Computed values

According to DD-RSH-CAM, a boron substitutional on lanthanum (B_La) in A-La2O3 (remark: this charge state isn't settled) has a dNN(B–O) at q = 0 of 1.38 Å, a Δr(B) from the lattice site, q = 0 of 1.38 Å, a dNN(B–O) at q = -1 of 1.37 Å, a Δr(B) from the lattice site, q = -1 of 1.34 Å, a dNN(B–O) at q = -4 of 1.32 Å and a Δr(B) from the lattice site, q = -4 of 1.70 Å.